crystal; symmetry; method; remark; surface band gap as a percentage of the bulk gap at the semi-local level [%]
Cu2MgSiS4; Pmn2_1, no. 31; derived from a search for surface states (r2SCAN+rVV10); -; 100
CdAl4Sb4S; R3m, no. 160; derived from a search for surface states (r2SCAN+rVV10); may differ on a face or cut of like energy; 100